When a 2D sheet of Pb5SnSe6 in Amm2, #38 (1 monolayer) is calculated with DFT-LDA (remark: doubtful), the ionization energy is 4.61 eV.

When Sn4Se5 in I4/m, #87 is calculated with MACE-MPA-0 (machine-learned potential), the formation energy is -0.39 eV per atom.

When KFeGaH6 in C2 is calculated with r²SCAN, the lattice constant a is 4.297 Å, the lattice constant b is 7.441 Å, the density is 3.016 g/cm³ and the mean distance to the nearest neighbour is 1.706 Å.

When the (110) surface of Ba2HoTaO6 in Fm-3m (11.9 Å film) is calculated with HSE, the magnetic moment is 0.40 μB per atom.

We ran r²SCAN on the (11-20) surface of Co3CuAl2 in P3m1 (6.5 Å film) (remark: doubtful) and found that its work function is 4.48 eV.

We ran GGA-PBEsol on the TiCuB(001) surface in Cmcm, #63 (7.5 Å thick layer) and found that its density of states within about 0.2 eV of the Fermi level is 0.530 states/eV per atom.

When La2SbSe in R-3m, #166 is calculated with SevenNet-0 (machine-learned potential), the elastic constant C44 is 33.16 GPa, the Poisson's ratio (Hill average) is 0.349, the longitudinal speed of sound in a polycrystal is 3.708 km/s, the transverse speed of sound in a polycrystal is 1.785 km/s and the elastic Debye temperature is 188.5 K.

When the Pd2Al(001) surface in Pnma, #62 (7.8 Å thick layer) is calculated with HSE03, the density of states within about 0.2 eV of the Fermi level is 0.287 states/eV per atom.

We ran HISS on the (11-20) surface of MgBeZn2Te4 in P3m1 (8.5 Å film) and found that its calculated smallest direct gap is 3.537 eV.

We ran rMS-RPBEl on Zr substituting for U in UReB3 in P6_3/mmc, #194 (1 out of 12) (remark: doubtful: it includes the strain energy of another functional's geometry) and found that its substitution energy is -0.31 eV.

When Ag7Cu3 in P4/mmm, #123 is calculated with EAM (force field) (remark: without LO-TO splitting), the highest zone-center phonon is 232 cm⁻¹.

We ran PET-OMat-S (machine-learned potential) on neutral vanadium on the Ta site (site 1 of 2) in VTa4NbC6 in P-3m1, #164 (48 atoms per supercell, pure elements as reference) and found that its formation energy is 0.55 eV.

We ran PET-OMat-S (machine-learned potential) on a neutral Pt-on-Se antisite (next to 2 Sn and 1 Ti) in TiSn2PtSe8 in P2/m (24-atom cell, from the pure elements) (remark: doubtful: it includes the strain energy of another functional's geometry) and found that its formation energy is 0.73 eV.

We ran BEEF-vdW on Ge substituting for Al in AlVO4 in F-43m, #216 (1 out of 8) (remark: doubtful: it includes the strain energy of another functional's geometry) and found that its substitution energy is 5.22 eV.

We ran HSE on Zr2TiPd5 in I4/mmm (remark: doubtful: it includes the strain energy of another functional's geometry) and found that its formation energy is -0.85 eV per atom.

When Y substituting for In in In2Si2O7 in C2/m (1 in 8) is calculated with GGA-PBEsol, the substitution energy is -5.37 eV.

We ran MACE-MPA-0 (machine-learned potential) on FePd4 in I4/m, #87 and found that its elastic constant C44 is 94.99 GPa, its Poisson's ratio (Hill average) is 0.343, its longitudinal speed of sound in a polycrystal is 4.769 km/s, its transverse speed of sound in a polycrystal is 2.332 km/s and its elastic Debye temperature is 317.0 K.

When AuCu4 in I4/m, #87 is calculated with HISS, the density of states within about 0.2 eV of the Fermi level is 0.211 states/eV per atom.

We ran HSE on a neutral Hf vacancy defect in ordered Hf0.5Zr0.5WC2 in C2/m, #12 (32 atoms per supercell, pure elements as reference) (remark: doubtful: it includes the strain energy of another functional's geometry) and found that its formation energy is 4.51 eV.

When YSc2InN4 in P2/m, #10 is calculated with BLYP, the calculated band gap is 0.91 eV.

When Al substituting for Si in SiBiSe3 in R-3, #148 (1 out of 6) is calculated with r²SCAN+rVV10, the substitution energy is -0.11 eV.

When LuAlH4F2 in I4/mmm, #139 is calculated with SevenNet-0 (machine-learned potential), the highest zone-centre vibration of the computed cell is 2125 cm⁻¹.

We ran HSE12s on D022 NbPd3 in I4/mmm and found that its density of states within about 0.4 eV of the Fermi level is 0.373 states/eV per atom.

When the (10-11) surface of Sn4SbP2 in R-3m (3.5 Å film) is calculated with GGA-PBEsol, the calculated band gap is 0.00 eV.